crystal; system; method; remark; mean HCl uptake energy per molecule, relative to the adsorbate-free film (negative if downhill) [eV]
freestanding ZrO2 membrane with (100) faces and 6 cation layers, derived from the polar oIII polymorph (Pca2_1); polarization along c, HCl adsorbed on both sides, 1 per side per 26 Å² surface cell; HSE06 on r2SCAN+rVV10 geometries; "not checked against measurements; the bare film is only metastable"; -1.356